Computed values

formula & space group & theory & mean free path of electrons at 300 K [nm] \\
\hline
intermetallic Y3Al & P6_3/mmc, hexagonal & phonons alone in PBEsol, at 300 K & 1.9 \\